Calculated properties

## (101) surface of α-cristobalite SiO2 with 4.9 Q³ silanols/nm², band of the torsion of OH bonded to Si (one mode per cell) at the reacting site before the step Hf-O-H* + HfCl4 → Hf-O-HfCl3* + HCl (earlier: HfCl4 binds at O-H and loses Cl as HCl, then H2O replaces the grafted group's Cl with OH, releasing HCl (three times)), lateral cell size 1.6 nm²
GGA-PBEsol results
remark: such values missed their lab check in r2SCAN+rVV10
harmonic wavenumber: 869 cm-1